Calculated properties

With rev-vdW-DF2, we obtain for an ordered monolayer of the alkyne C20H38 (R-C≡CH → RCC* + ½ H2, R = octadecyl) on clean Cu(111) (molecular coverage 4.55 nm⁻², 1 per periodic cell) a number of gauche bonds in the tails of 0 per cell, a mean number of bonds to the surface of 3 per molecule and a mean bond length from the molecule's C to the surface's Cu of 2.05 Å.